Simulation summary

According to TASK, an O vacancy near the Al2O3/In-terminated InP(001) interface (4.6 Å into the amorphous Al2O3 from interface 1, the upper cation-terminated (001) face of InP against Al2O3, at a site bonded to 3 Al) (remark: one site in one model; one charge is only metastable; a charge may be bound only by the small cell; the same calculation in HSE06 missed its lab check) has an E_t − E_v (+1/0), InP of 2.57 eV.